Co$_2$KTe$_2$ [Cmmm] by r2SCAN meta-GGA -> heat of formation -0.37 eV atom⁻¹